Computed values

Task: estimate the LDA (VWN) result for VNiC in P-62m (on the lattice of TiNiC).
Answer: average DOS within approximately ±0.2 eV of the Fermi level 0.975 states/eV per atom and highest spin magnetic moment among all atomic sites 0.000 Bohr magnetons

Q: What does PET-OMAD-S (machine-learned potential) give for In$_{3}$Ga$_{3}$As$_{2}$P$_{4}$ in Pmm2?
A: The Debye temperature (elastic) is 301.8 K.

Task: estimate the r2SCAN result for Mn3HgS2Te2 in P3m1 (remark: not the ground state).
Answer: volume per atom 28 Å³ per atom

Q: What does r2SCAN+rVV10 give for Pd$_{5}$Sn$_{7}$ in I4mm?
A: The calculated bandgap is 0.0 eV.